Computed values

With HSE06 on r2SCAN geometries, we obtain for an O atom (bonded to 2 In and 1 Ga; 2.87 Å from the defect) at an O vacancy holding one H (charge +1; as H on metal; the missing O was bonded to 2 In and 2 Zn; nearest metals Zn at 2.0 Å, In at 2.1 Å, In at 2.4 Å, Zn at 2.6 Å and Zn at 3.1 Å) in amorphous In-Ga-Zn-O (In:Ga:Zn = 3:1:1) (remark: such values missed their lab check; a learned potential made the glass) a quadrupole coupling C_Q of ¹⁷O of 1.97 MHz.
Calculations on an O atom (of a hydroxyl; neighbours Zn at 2.02 Å (which has 4 O), Ga at 2.16 Å (5 O), In at 2.32 Å (6 O); H at 0.991 Å; 0.99 Å from the defect) at interstitial H (charge +1; as a hydroxyl; nearest metals Zn at 2.4 Å, Zn at 2.5 Å, In at 2.6 Å, Ga at 2.9 Å and In at 3.0 Å) in InGaZnO4 quenched into the amorphous state at 3 K ps⁻¹ with r²SCAN (remark: such values missed their lab check; a learned potential made the glass; includes a lasting rearrangement of the glass) yield a quadrupole coupling C_Q of ¹⁷O of -4.50 MHz and a field-gradient asymmetry η of 0.73.